Computed values

When HfCo$_{2}$Ir [#123] is calculated with r²SCAN+SOC, the magnetic anisotropy constant is 3.68 MJ/m³ and the magnetic anisotropy energy is 0.64 meV per magnetic atom. We ran r²SCAN+SOC on Fe$_{2}$CoIr$_{5}$ [#139] and found that its orbital moments (spins along c, Co) is 0.070 μB and its orbital moments (spins along a, Co) is 0.061 μB. We ran r2SCAN on a Tm contact on GaN (10-10) and found that its interface energy is -2.45 J/m². When 189Os Mössbauer spectroscopy of RbNaOs$_{2}$O$_{8}$ [#12] is calculated with r2SCAN, the quadrupole coupling (Os) is 19.07 mm/s, the field gradient Vzz (Os) is 26.8 ×10²¹ V/m² and the field gradient's asymmetry (Os) is 0.11. We ran HSE06 on the (V$_{O}$–V$_{O}$) defect complex in theta-Al$_{2}$O$_{3}$ (remark: v_O–v_O(+4) is lower with its parts further apart; v_O–v_O(+4) may not be converged) and found that its binding energy (positive if they attract) (Fermi level at the valence band's top) is -1.34 eV. We ran r2SCAN on Ba$_{12}$PtAg$_{6}$ [#148] and found that its states at Fermi level is 0.67 per eV per atom and its unenhanced Sommerfeld coefficient is 29.8 mJ/(mol K²). We ran r²SCAN with HSE06's shift on melt-quenched amorphous SbSeS (atomic ratio Sb:Se:S = 21:69:10) and found that its computed Tauc gap is 1.455 eV and its refractive index at 1550 nm is 2.804. When TiAu$_{4}$ [#87] is calculated with r2SCAN, the field gradient Vzz (Au) is -5.31 ×10²¹ V/m² and the field gradient's asymmetry (Au) is 0.18. When C14H26Cl4Hg2N2O4P2S2 [P-1] is calculated with r²SCAN+rVV10, the field gradient Vzz (Hg) is 29.1 ×10²¹ V/m² and the field gradient's asymmetry (Hg) is 0.61. We ran r2SCAN on Hf$_{2}$FePt$_{9}$ [#123] and found that its field gradient Vzz (Hf) is -0.56 ×10²¹ V/m², its field gradient's asymmetry (Hf) is 0.10, its quadrupole coupling size (Hf) is 45.4 MHz and its highest NQR line (Hf) is 9.72 MHz. We ran r²SCAN+SOC on MnRu3Ga2 [Cmmm] and found that its magnetic anisotropy constant is 0.27 MJ/m³, its magnetic anisotropy energy is 0.14 meV per magnetic atom, its magnetic anisotropy field is 1.9 T, its magnetic hardness parameter is 1.61 and its bound on the energy product is 26 kJ/m³. We ran r²SCAN+rVV10 on a NbP (001)/Ga$_{2}$Te$_{5}$ (101) stack (remark: this method failed a lab check: work of separation) and found that its work of separation is 1.79 J/m². We ran r2SCAN on Na$_{3}$Ce$_{2}$MnS$_{6}$ [#12] and found that its mean Bader charge (Na) is 0.86 e, its mean Bader charge (Ce) is 1.95 e, its mean Bader charge (Mn) is 1.30 e and its mean Bader charge (S) is -1.30 e. When Ta$_{6}$VMn$_{5}$ [#65] is calculated with r²SCAN+SOC, the orbital moments (spins along c, V) is -0.084 μB and the orbital moments (spins along a, V) is -0.075 μB. We ran r²SCAN+U+rVV10 on Tl2NiI2Cl2 [Fmmm] and found that its magnetic moment is 0.00 μB/atom. When FePd5Pt2 [Pbam] is calculated with r2SCAN, the field gradient Vzz (Pt) is 1.84 ×10²¹ V/m² and the field gradient's asymmetry (Pt) is 0.84.